Computed values

Formula	Symmetry	Functional	Calculated gap between the highest occupied and lowest unoccupied levels [eV]
Sc3BSn	Pm-3m	HSE06 hybrid DFT	0.000